1. monoclinic ordered Cd₀.₂₅Zn₀.₇₅S [Cm, #8], at a pressure of 12 GPa: PBE+D3(BJ) electron band mass 0.19 mₑ
2. hexagonal sodium niobium sulfide NaNbS₂ [P6₃/mmc, #194], (10-10)-plane biaxial strain: +3%, cell clamped out of plane: DFT-PBE nearest-neighbor distance averaged over all atoms 2.617 Å, shortest bond length from S to its first coordination sphere 2.520 Å, d_max from S to its first coordination shell 2.544 Å
3. trigonal Mg₆S₃Te₂Se [P31m, #157]: DFT-PBE C33 68.01 GPa, C44 14.16 GPa, polycrystalline Poisson's ratio ν (Hill average) 0.340, polycrystalline longitudinal elastic wave velocity vl 4.698 km s⁻¹, polycrystalline transverse sound velocity 2.315 km s⁻¹, Debye temperature (elastic) 257.5 K
4. wurtzite GaAs [P63mc], -2% biaxial strain in the (10-10) plane: GW (G₀W₀@PBE) theoretical Eg 1.1 eV [lab value: unstrained GaAs (cubic, F-43m): band gap 1.42 eV (direct)]